Calculated properties

zinc-blende indium arsenide (F-43m, cubic), chlorine-on-arsenic substitution, 1 in 16 / MACE-MPA-0 (machine-learned potential) / substitution energy 0.12 eV
cadmium gallate (Ama2, orthorhombic), fluorine-on-oxygen substitution (site 1 of 3), 1 in 24 / SevenNet-l3i5 (machine-learned potential) / substitution energy -0.98 eV